Simulation summary

We ran r²SCAN+rVV10 on the reaction Si-O + HBr → Si-Br + H-O of one molecule with one Si-O bond in amorphous SiOCN with 11% H (modelled as Si40O40N18C10H14) (at one 1.63 Å bond picked for a low transition state, with the attacked Si bonded to 4 O, and the leaving O to 2 Si at an angle of 156° to the bond, in the product) (remark: the glass is a bond-switching model) and found that its Si–O distance (attacked atom to leaving atom) is 2.39 Å, its Si–Br_mol distance at the attacked Si is 2.26 Å, its d(Br_molecule–H_transferred) is 3.56 Å and its leaving O–transferred H separation is 0.98 Å. When the reaction Si-O + H2S → Si-SH + H-O of one molecule with one Si-O bond in Si36F8O68 model of FSG (SiOF) containing 7 atom % F (molecular precursor state at one 132° Si–O–Si bridge selected for a low transition state, bond to be broken 1.63 Å, 4 O on the attacked Si, 2 Si on the leaving O) is calculated with r²SCAN+rVV10 (remark: the glass is a bond-switching model), the Si–O distance (attacked atom to leaving atom) is 1.63 Å, the Si–S_mol distance at the attacked Si is 3.71 Å, the d(S_molecule–H_transferred) is 1.34 Å and the leaving O–transferred H separation is 2.32 Å. When the reaction Si-O + CH3OH → Si-OCH3 + H-O of one molecule with one Si-O bond in Si22C22O33H66 model of organosilicate glass (SiCOH) with a methyl-to-silicon ratio of 1 (product structure, for one Si–O bond (1.64 Å, Si–O–Si angle 127°) chosen for a low-lying TS, with 3 O and 1 C around the attacked Si and 2 Si around the leaving O) is calculated with r²SCAN+rVV10 (remark: the glass is a bond-switching model), the Si–O distance (attacked atom to leaving atom) is 3.23 Å, the Si–O_mol distance at the attacked Si is 1.66 Å, the d(O_molecule–H_transferred) is 1.72 Å and the leaving O–transferred H separation is 0.98 Å.